Calculated properties

r2SCAN+rVV10 run on Co2Al9 (001) [P2_1/c]/Ti (0001) [P6_3/mmc] interface finished: interfacial work of separation = 3.98 J/m2, shortest interatomic distance across the interface = 2.64 angstrom, contact potential = -0.536 eV
r²SCAN run on ErYAl2O6 (Pmc2_1) finished: V/N = 10.1 Å^3/atom
r²SCAN run on ordered Nb5Sn1.5Ge1.5 (Fmm2) finished: ΔHf = -0.37 eV per atom
r2SCAN+rVV10 run on bilayer VRhTe4 (remark: this method failed a lab check: work of separation) finished: work of adhesion = 0.428 J/m2
r²SCAN run on MgTi4N5 (I4/m) finished: bulk elastic modulus = 272 GPa
r2SCAN+rVV10 run on PtP2 (110) [Pa-3]/Si (100) [Fd-3m] interface, lattice match 4 finished: interfacial work of separation = 2.47 J/m2, shortest interatomic distance across the interface = 2.23 angstrom, interface dipole potential = 0.00511 eV
r2SCAN+rVV10 run on LiH (100) [Fm-3m]/Si (111) [Fd-3m] interface, lattice match 2 finished: shortest interatomic distance across the interface = 1.56 angstrom
r2SCAN+rVV10 run on Pr (0001) [P6_3/mmc]/Hf3Si2 (110) [P4/mbm] interface finished: interfacial work of separation = 3.31 J/m2, shortest interatomic distance across the interface = 2.99 angstrom, contact potential = -1.07 eV
r2SCAN+rVV10 run on TaNi3 (001) [Pmmn]/BiOF (001) [P4/nmm] interface finished: shortest interatomic distance across the interface = 2.10 angstrom, interface dipole potential = 0.868 eV
r2SCAN+rVV10 with HSE06 band edges run on ScPt (110) [Pm-3m] on Si3N4 (10-10) [P31c] (remark: this method failed a lab check: a barrier's change between two metals on one substrate) finished: electron barrier height = 3.97 eV, hole barrier height = 2.17 eV
r2SCAN+rVV10 run on CrB (021) [Cmcm]/MoS2 (0001) [P6_3/mmc] interface finished: shortest interatomic distance across the interface = 2.19 angstrom, interface dipole potential = -0.206 eV
r2SCAN+rVV10 run on Pnnm CuSe2(010) on I4/mmm RbAgO(110), fit 3 (remark: this method failed a lab check: work of separation) finished: interfacial work of separation = 0.359 J/m2
r2SCAN+rVV10 run on W (110) [Im-3m]/MnAs (10-10) [P6_3/mmc] interface finished: interfacial work of separation = 3.14 J/m2, shortest interatomic distance across the interface = 2.49 angstrom, contact potential = 0.0770 eV
HSE06 run on La2(CN2)3 (C2/c) finished: calculated direct band gap = 4.10 eV
r2SCAN+rVV10 run on HfS2 (0001) [P-3m1]/CaZn2As2 (0001) [P-3m1] interface finished: interfacial work of separation = 0.389 J/m2, shortest interatomic distance across the interface = 2.58 angstrom, interface dipole potential = 0.689 eV
r2SCAN+rVV10 run on TiW (100) [Fd-3m] [bcc (100)]/HfN (100) [Fm-3m] interface finished: interfacial work of separation = 5.04 J/m2, shortest interatomic distance across the interface = 2.14 angstrom, contact potential = 1.63 eV